Computed values

α-Si3N4 [P31c, trigonal], titanium interstitial (Ti_{i}), using elemental reference phases for the atomic chemical potentials by r2SCAN with HSE06 band edges (remark: a lower state may be missing; not checked against measurements) => midgap formation energy 2.08 eV, defect charge state q (EF at midgap) 2 e
neutral O atom interacting with a neutral Ru atom in vacuum, lowest-lying state found, central collision (b = 0), energy in the centre-of-mass frame by scalar-relativistic PBE0 (remark: not checked against measurements) => turning-point distance for a collision energy of 1 eV 1.309 Å, turning-point distance for a collision energy of 3 eV 1.264 Å, turning-point distance for a collision energy of 10 eV 1.159 Å, turning-point distance for a collision energy of 30 eV 1.013 Å, turning-point distance for a collision energy of 100 eV 0.819 Å, turning-point distance for a collision energy of 300 eV 0.641 Å
Ti/RhAl(110), CsCl-type substrate, one adsorbed Ti atom per cell, surface area per cell: 100 Å² by r2SCAN + Boltzmann transport (remark: this method missed its lab check on pure metals; a wider cell would probably scatter more) => fraction of drift momentum lost in surface scattering, 1 - p (0 if specular) 0.367, one surface's contribution to (ρ − ρ0)d in a thick film, averaged over all current directions 10.38 μΩ cm nm, excess resistivity × film thickness per surface, thick-film limit, for current flow along [001] 14.67 μΩ cm nm, excess resistivity × film thickness per surface, thick-film limit, for current flow along [1-10] 6.04 μΩ cm nm, cross section for diffuse scattering per defect 26.6 Å², Δ(ρt) relative to the clean surface, per defect per nm² 7.51 μΩ cm nm
baddeleyite-type HfO2, substitutional nitrogen on the oxygen site (N_{O}), oxygen site having 3 hafnium neighbours, mean distance 2.08 Å, excess of spin-up over spin-down worth 1 μB at charge +4 and 0 μB at charge +3, charge +4 relaxed to a metastable form by DFT-r2SCAN (remark: it has rearranged away from the named sites; one charge is never the lowest (negative U)) => ΔQ in the one-dimensional configuration coordinate diagram (+4/+3) 2.71 amu^½ Å, largest atomic displacement between the +4 and +3 charge states 0.16 Å
hydroxylated monoclinic ZrO2(-111), with 4.5 bridging OH per nm², band of the antisymmetric deformation of CH3 bonded to Si (6 modes per cell) at the reacting site after the step O-H* + SiMe3(NMe2) → O-SiMe3* + HNMe2, 1.3 nm² cell by DFT-PBEsol (remark: not checked against measurements; the product may have lower forms; rough, from few k-points) => IIR per cell (in-plane, x + y) 4.1 km/mol
dissociation of adsorbed SiC into adsorbed C and Si atoms on the Al/Ir-terminated IrAl(110) surface by RPBE//rev-vdW-DF2 (remark: not checked against measurements) => ΔE_rxn (species adsorbed separately) -0.13 eV
one Mo atom on free-standing monolayer GaSe with one Se vacancy in the upper face by r2SCAN+rVV10 (remark: this method missed its lab check) => E_bind at the most favourable binding site, free-atom reference, positive when bound 4.95 eV, lowest-energy-site energy with respect to bulk molybdenum 1.04 eV, energy of the lowest-energy site referenced to the adatom on the pristine sheet -4.31 eV
the MnP-type PtSi(010) / 7.5 O atoms per nm² / MnP-type PtSi(010) junction, listed from the bottom up, close-packed rows parallel by DFT-r2SCAN (remark: an idealized interface; a lower structure may exist) => average Bader charge per O atom in the interlayer -1.68 e, minimum O–Si separation 1.60 Å, minimum O–Pt separation 3.03 Å